Formula  Case  Functional  Quadrupole coupling eQVzz/h of ¹⁷O [MHz]  Net spin on the atom (in its Voronoi cell) [electrons]
baddeleyite-type HfO2  nearest-neighbor Zr_Hf–Lu_Hf pair, charge 0, spin 1/2, about C1 symmetry, nucleus: O with 3 Hf at 2.04 to 2.17 Å, 2.7 Å from the atom with the most spin  r2SCAN on HSE06 geometries  -1.63  0.092